crystal & system & method & remark & result \\
\hline
Si(100)-(2×1), with one H on each dimer atom, carrying the product of Mo(cht)(CO)3 → Mo(cht)(CO)2* + CO & reaction Mo(cht)(CO)2* + H2 → Mo(cht)(CO)(H2)* + CO, cell footprint 1.18 nm², gas pressure set to 10 Pa & transition-state theory on optB88-vdW//r²SCAN+rVV10 & not checked against measurements; the saddle may be that of another motion; with estimated vibrations & lg(k/s⁻¹) for the reaction starting from the adsorbed state, 250 °C -4.8 \\
amorphous Si3N4 with 4.3 NH2 and 4.3 NH per nm² & reaction N-H* + Hf(NMe2)4 → N-Hf(NMe2)3* + HNMe2 (Hf(NMe2)4 = tetrakis(dimethylamido)hafnium) at a full inhibitor layer of octylphosphonic acid (bound by OctPO3H2 + NH2* → PC8H18O3* + NH3; 4.3 per nm²), 1.16 nm² cell, gas at 10 Pa & transition-state theory on HSE06-D3(BJ)//r²SCAN+rVV10 & not checked against measurements; from a constrained structure, not a true saddle; its edge-sharing tetrahedra may be unusually reactive; one patch of a glass that a learned potential made; other bonds change too; the final products' energy is unknown; the slab has a lower form; with estimated vibrations & log10(net TOF / s⁻¹) at 150 °C, without competing reactions -152.1; log10(net TOF / s⁻¹) at 250 °C, without competing reactions -124.3; log10(net TOF / s⁻¹) at 350 °C, without competing reactions -105.4 \\
amorphous HfO$_{2}$ with 6.7 OH/nm² & reaction O-H* + HfCp2Me2 → O-Hf(C5H5)2Me* + CH4 (HfCp2Me2 = bis(cyclopentadienyl)dimethylhafnium) at a full inhibitor layer of butanethiol (bound by BuSH + OH* → C4H9S* + H2O; 3.3 per nm²), less one molecule per cell,, cell footprint 1.19 nm², gas pressure set to 10 Pa & transition-state theory on rev-vdW-DF2//r²SCAN+rVV10 & not checked against measurements; from a constrained structure, not a true saddle; one patch of a glass that a learned potential made; the top may be a constrained point on the way into the layer; with estimated vibrations & log10(net TOF / s⁻¹) at 150 °C, without competing reactions -0.2; log10(net TOF / s⁻¹) at 250 °C, without competing reactions -0.6; log10(net TOF / s⁻¹) at 350 °C, without competing reactions -0.9 \\
W(110), with half a layer of O in threefold hollows (2×1) & HfCl4 adsorbed on a full inhibitor layer of butanethiol (bound by BuSH → C4H9S* + ½ H2; 5.3 per nm²), 1.70 nm² cell & transition-state theory on optB88-vdW//r²SCAN+rVV10 & not checked against measurements; with estimated vibrations & log10 of the molecular desorption rate constant in s⁻¹ at 150 °C 11.8; log10 of the molecular desorption rate constant in s⁻¹ at 250 °C 12.7 \\
amorphous SiO2 with 4.1 OH per nm² & reaction C6H15Si* + H2O → C6H16OSi + H* at a full inhibitor layer of butyl(dimethylamino)dimethylsilane (bound by SiMe2(nBu)(NMe2) + H* → SiC6H15* + C2H7N; 2.1 per nm²), 1.45 nm² cell, gas at 10 Pa & transition-state theory on ωB97M-V//r²SCAN+rVV10 & r2SCAN+rVV10 missed its lab check on layers' densities and losses; a higher saddle may lie on the way; one patch of a glass that a learned potential made; the slab has a lower form & log10(net TOF / s⁻¹) at 150 °C, without competing reactions -12.2; log10(net TOF / s⁻¹) at 250 °C, without competing reactions -9.9; log10(net TOF / s⁻¹) at 350 °C, without competing reactions -8.3; log10(net TOF / s⁻¹) at 450 °C, without competing reactions -7.1 \\
clean (111) facet of Cu & reaction Ru(EtCp)2 → C14H17Ru* + H* (by C-H scission; Ru(EtCp)2 = bis(ethylcyclopentadienyl)ruthenium) at a full inhibitor layer of butyl(dimethylamino)dimethylsilane (bound by SiMe2(nBu)(NMe2) → SiC8H20N* + ½ H2; 1.3 per nm²), supercell area of 1.48 nm² & optB88-vdW//r²SCAN+rVV10 & not checked against measurements; an unconfirmed saddle & ΔE$_{TS}$ (vs. separated reactants) 0.91 eV; activation energy E$_{a}$ referenced to the adsorbed state 2.01 eV; E$_{TS}$(inhibited) − E$_{TS}$(uninhibited), each at its best site 0.73 eV \\
wurtzite CoO(0001) with 5.7 bridging OH per nm² (a model of cobalt's native oxide) & reaction [C6H6N]* + MoO2Cl2 → Cl* + [C6H6N]MoO2Cl at a full inhibitor layer of aniline (bound by aniline + OH* → C6H6N* + H2O; 3.6 per nm²), less one molecule per cell,, 1.40 nm² cell, gas at 10 Pa & transition-state theory on r²SCAN+rVV10 & not checked against measurements; an unconfirmed saddle; other bonds change too; with estimated vibrations & log10(net TOF / s⁻¹) at 250 °C, without competing reactions 0.7; log10(net TOF / s⁻¹) at 400 °C, without competing reactions 4.1; log10(net TOF / s⁻¹) at 550 °C, without competing reactions 4.1 \\
Mo(110) with a (2×1) array of threefold-coordinated O adatoms at a coverage of 0.5 ML & reaction Hf(NEtMe)4 → Hf(NEtMe)3* + NEtMe* (Hf(NEtMe)4 = tetrakis(ethylmethylamido)hafnium), cell footprint 1.12 nm², gas pressure set to 10 Pa & transition-state theory on rev-vdW-DF2//r²SCAN+rVV10 & this method missed its lab check on sticking probabilities; a lower path may exist; crowded by its periodic images & lg(k/s⁻¹) for the reaction starting from the adsorbed state, 250 °C 10.2 \\
clean TiN(100) & reaction [C6H6O3P]* + Ru(tmm)(CO)3 → [C6H6O3P]Ru(tmm)(CO)2* + CO (Ru(tmm)(CO)3 = tricarbonyl(trimethylenemethane)ruthenium) at a full inhibitor layer of phenylphosphonic acid (bound by PhPO3H2 → PC6H6O3* + ½ H2; 4.5 per nm²), less one molecule per cell,, supercell area of 1.78 nm² & r²SCAN+rVV10 & not checked against measurements; a higher saddle may lie on the way & ΔE$_{TS}$ (vs. separated reactants) 2.33 eV; activation energy E$_{a}$ referenced to the adsorbed state 2.93 eV \\
clean (0001) facet of Ru & reaction [C3H4F3S]* + Hf(NMe2)4 → NMe2* + [C3H4F3S]Hf(NMe2)3 (Hf(NMe2)4 = tetrakis(dimethylamido)hafnium) at a full inhibitor layer of CF3C2H4SH (bound by CF3C2H4SH → C3H4SF3* + ½ H2; 5.7 per nm²), less one molecule per cell,, cell footprint 1.57 nm², gas pressure set to 10 Pa & transition-state theory on rev-vdW-DF2//r²SCAN+rVV10 & not checked against measurements; a surface atom is drawn up, over an unknown barrier; from a constrained structure, not a true saddle; the reference layer relaxed to a lower form; with estimated vibrations & lg(k/s⁻¹) for the reaction starting from the adsorbed state, 250 °C -46.0 \\
bare cubic TaN(100), distorted & reaction HfCl4 → HfCl3* + Cl* at a full inhibitor layer of pyridine (bound by pyridine → C5H4N* + ½ H2; 5.2 per nm²), 1.54 nm² cell, gas at 10 Pa & transition-state theory on r²SCAN+rVV10 & not checked against measurements; from a constrained structure, not a true saddle; its electronic state is in doubt; the ideal slab's distortion is peculiar to this cell; the product can fall back, so it assumes a further step that takes 1 s; the reference layer relaxed to a lower form; the top may be a constrained point on the way into the layer; with estimated vibrations & log10(net TOF / s⁻¹) at 150 °C, without competing reactions -31.7; log10(net TOF / s⁻¹) at 250 °C, without competing reactions -28.3; log10(net TOF / s⁻¹) at 350 °C, without competing reactions -26.0 \\
hydroxylated monoclinic ZrO$_{2}$ (-111) surface with a bridging OH density of 4.5 nm⁻² & reaction O-H* + Ru(C6H6)(chd) → O-Ru(C6H6)(chd·H)* (Ru(C6H6)(chd) = (benzene)(1,3-cyclohexadiene)ruthenium), cell footprint 1.33 nm², gas pressure set to 10 Pa & transition-state theory on rev-vdW-DF2//r²SCAN+rVV10 & this method missed its lab check on sticking probabilities; a lower path may exist; the product can fall back, so it assumes a further step that takes 1 s; the saddle may be that of another motion; with estimated vibrations & log10(net TOF / s⁻¹) at 150 °C, without competing reactions -17.9; log10(net TOF / s⁻¹) at 250 °C, without competing reactions -17.4; log10(net TOF / s⁻¹) at 350 °C, without competing reactions -17.0; log10(net TOF / s⁻¹) at 450 °C, without competing reactions -16.8 \\
amorphous MoO3 with 4.1 OH per nm² (a model of molybdenum's native oxide) & reaction Ru(tmm)(CO)3 → Ru(tmm)(CO)2* + CO (Ru(tmm)(CO)3 = tricarbonyl(trimethylenemethane)ruthenium) at a full inhibitor layer of pyridine (bound by pyridine → C5H4N* + H*; 2.0 per nm²), 1.46 nm² cell, gas at 10 Pa & transition-state theory on rev-vdW-DF2//r²SCAN+rVV10 & not checked against measurements; a structure isn't fully relaxed; its electronic state is in doubt; one patch of a glass that a learned potential made; with estimated vibrations & log10(net TOF / s⁻¹) at 150 °C, without competing reactions -11.5; log10(net TOF / s⁻¹) at 250 °C, without competing reactions -9.2; log10(net TOF / s⁻¹) at 350 °C, without competing reactions -7.7 \\
Si$_{0.5}$Ge$_{0.5}$(100) with Si-OH and Ge-H on every dimer, zigzagging between the two sides of the row & reaction HfCl4 → HfCl3* + Cl* (opening one of the surface's Si-Si bonds), supercell area of 1.22 nm² & rev-vdW-DF2//r²SCAN+rVV10 & r2SCAN+rVV10 missed its lab check on barriers; a lower path may exist; one random arrangement of the alloy & activation energy E$_{a}$ referenced to the adsorbed state 2.56 eV; ΔE$_{TS}$ (vs. separated reactants) 1.51 eV \\
amorphous-like RuO$_{2}$ layer on Ru(0001) with 3.8 surface OH per nm² (modelling Ru's native oxide) & reaction MoCl5 → MoCl4* + Cl* at a full inhibitor layer of acetylacetone (enol) (bound by Hacac + OH* → C5H7O2* + H2O; 2.5 per nm²), less one molecule per cell,, supercell area of 1.57 nm² & r²SCAN+rVV10 & not checked against measurements; one patch of a glass that a learned potential made & ΔE$_{TS}$ (vs. separated reactants) -1.44 eV; activation energy E$_{a}$ referenced to the adsorbed state 0.75 eV; E$_{TS}$(inhibited) − E$_{TS}$(uninhibited), each at its best site 0.81 eV \\